First-principles data

At the rev-vdW-DF2 level, Al6AsSb5 (Pmm2) (remark: doubtful: it includes the strain energy of another functional's geometry) shows an enthalpy of formation of -0.21 eV per atom.